Hf₂SnSe₆ (hafnium tin selenide), v_Se⁰ in a sheet, 36-atom cell, from the pure elements by DFT (r2SCAN) => E_form 1.42 eV
ordered ZnS₀.₂₅Se₀.₇₅ (Cm), v_Se⁰ (site 2 of 3), 32-atom cell, from the pure elements by hybrid DFT (HSE06) (remark: doubtful: it includes the strain energy of another functional's geometry) => E_form 3.59 eV
Pb₇Se₆Te (P-1), v_Se⁰ (site 2 of 3), 28-atom cell, from the pure elements by TPSS (remark: doubtful: it includes the strain energy of another functional's geometry) => E_form 2.45 eV
AlAs₂Ga₃Sb₂ (Cmm2), Ga_Al⁰, 32-atom cell, from the pure elements by PET-OMat-S (machine-learned potential) => E_form 0.14 eV
AlAs₄In₅P₂ (P3m1), v_P⁰ (next to 4 In), 48-atom cell, from the pure elements by DFT (LDA) (remark: doubtful: it includes the strain energy of another functional's geometry) => E_form 2.53 eV
Ga₂In₂SeTe₃ (P3m1), In_Ga⁰ (next to 1 In and 3 Se), 32-atom cell, from the pure elements by DFT (LDA) (remark: doubtful: it includes the strain energy of another functional's geometry) => E_form -0.33 eV
AlGa₃P₂Sb₂ (Pm), P_Sb⁰ (next to 4 Ga), 32-atom cell, from the pure elements by DFT (r2SCAN) => E_form -0.59 eV
PbCdSn2Te4 (P2/m), neutral Te-on-Pb antisite, 32-atom cell, from the pure elements by r²SCAN+rVV10+SOC (remark: doubtful: it includes the strain energy of another functional's geometry) => E_form 1.28 eV
HfPt₄Se₉Te (P3m1), v_Pt⁰ (site 2 of 4), 45-atom cell, from the pure elements by r²SCAN+D3(BJ) => E_form 3.37 eV
Na2YInI6 (R3), neutral Na vacancy (site 2 of 2), 30-atom cell, from the pure elements by MACE-MPA-0 (machine-learned potential) => E_form 2.10 eV
ScPt2Zn (P4/mmm), neutral Sc vacancy, 32-atom cell, from the pure elements by DFT (LDA) (remark: doubtful: it includes the strain energy of another functional's geometry) => E_form 5.01 eV
AlGa₅N₃P₃ (Cm), v_Ga⁰ (next to 4 P), 36-atom cell, from the pure elements by hybrid DFT (HSE06) (remark: doubtful: it includes the strain energy of another functional's geometry) => E_form 2.84 eV
NbPt₆Sn intermetallic (P4/mmm), v_Sn⁰, 32-atom cell, from the pure elements by DFT (PBEsol) => E_form 0.96 eV
Nb₂RhAu₂ intermetallic (Immm), Nb_Rh⁰, 35-atom cell, from the pure elements by PET-MAD-S 1.6 (machine-learned potential) => E_form 1.26 eV
Sc₂Pt₃CuSi₄ (scandium platinum copper silicide) (P-4m2), Sc_Pt⁰ (5-fold site), 40-atom cell, from the pure elements by vdW-DF3-opt2 (remark: doubtful: it includes the strain energy of another functional's geometry) => E_form 2.80 eV
TiNb4C4 (I4/m), neutral Nb-on-Ti antisite, 36-atom cell, from the pure elements by DFT (r2SCAN) => E_form 0.69 eV